Calculated properties

Calculations on BaPt2Cu3 [P6/mmm, #191] with HSE06 yield an elastic constant C33 of 197.5 GPa, an elastic constant C44 of 51.69 GPa, a Poisson's ratio (Hill average) of 0.316, a longitudinal speed of sound in a polycrystal of 3.745 km/s, a transverse speed of sound in a polycrystal of 1.944 km/s and an elastic Debye temperature of 246.5 K.

Calculations on AlSiS3 [P-31m] with PBEsol yield an elastic constant C33 of 95.32 GPa, an elastic constant C44 of 36.51 GPa, a highest zone-centre vibration of the computed cell of 500.9 cm⁻¹, a Poisson's ratio (Hill average) of 0.237, a longitudinal speed of sound in a polycrystal of 6.981 km/s and a transverse speed of sound in a polycrystal of 4.100 km/s.

Calculations on ordered Mg0.25Zn0.75Pd [P4/mmm, #123] with HSE06 yield an elastic constant C33 of 161.5 GPa, an elastic constant C44 of 79.53 GPa and a Poisson's ratio (Hill average) of 0.309.

Calculations on YScIn2N4 [I-4m2, #119] with PBEsol yield an elastic constant C33 of 314.4 GPa, an elastic constant C44 of 117.2 GPa, a Poisson's ratio (Hill average) of 0.262, a longitudinal speed of sound in a polycrystal of 6.787 km/s, a transverse speed of sound in a polycrystal of 3.857 km/s and an elastic Debye temperature of 546.7 K.

With PBEsol, we obtain for CaPt2Ga2 [P4/nmm, #129] an elastic constant C33 of 181.4 GPa, an elastic constant C44 of 40.78 GPa, a Poisson's ratio (Hill average) of 0.376, a longitudinal speed of sound in a polycrystal of 3.965 km/s, a transverse speed of sound in a polycrystal of 1.768 km/s and an elastic Debye temperature of 225.5 K.

With PBEsol, we obtain for Nb2Fe [I4/mcm] an elastic constant C33 of 308.2 GPa, an elastic constant C44 of 54.12 GPa, a Poisson's ratio (Hill average) of 0.377, a longitudinal speed of sound in a polycrystal of 5.721 km/s, a transverse speed of sound in a polycrystal of 2.539 km/s and an elastic Debye temperature of 344.4 K.

With PBEsol, we obtain for Nb3Al2 [P4/mbm, #127] an elastic constant C33 of 262.5 GPa, an elastic constant C44 of 124.0 GPa, a Poisson's ratio (Hill average) of 0.246, a longitudinal speed of sound in a polycrystal of 6.779 km/s, a transverse speed of sound in a polycrystal of 3.932 km/s and an elastic Debye temperature of 507.2 K.

Calculations on ordered Mg2RhSn0.5Ge0.5 [P-6m2, #187] with PBEsol yield an elastic constant C33 of 125.9 GPa, an elastic constant C44 of 46.11 GPa, a Poisson's ratio (Hill average) of 0.285, a longitudinal speed of sound in a polycrystal of 5.230 km/s, a transverse speed of sound in a polycrystal of 2.868 km/s and an elastic Debye temperature of 362.6 K.